Formula	System	Functional	Remark	Result
Ge(110) with a single hydrogen atom chemisorbed on each first-layer germanium atom	etch step (*Ge)(*GeH)Ge(OH)2 + H2O(g) → (*GeH)Ge(OH)3 + *GeH (H2O breaking the Ge-Ge back bond; once the site has reacted with 1 H2O), 1.36 nm² cell	r2SCAN+rVV10	-	zero-point correction to the activation barrier (from the adsorbed state) -0.03 eV; zero-point correction to the transition-state energy (relative to the separated reactants) 0.07 eV; zero-point correction to the adsorption energy before reaction 0.1 eV; zero-point correction to the reaction energy (from the separated reactants to the product) -0.03 eV
α-cristobalite SiO$_2$(101) with 4.9 NH$_2$ per 100 Å²	etch step (*O)3Si(NH2) + HF(g) + HF(g) → (*O)2SiF(NH2) + *OH + HF(g) (HF breaking the Si-O back bond, with a second HF as the proton's relay), 1.63 nm² cell	r2SCAN+rVV10	the surface is metastable, as it has a lower form	zero-point correction to the activation barrier (from the adsorbed state) -0.01 eV; zero-point correction to the transition-state energy (relative to the separated reactants) 0.14 eV; zero-point correction to the co-adsorption energy of both molecules before reaction 0.16 eV; zero-point correction to the reaction energy (from the separated reactants to the separated products) 0.13 eV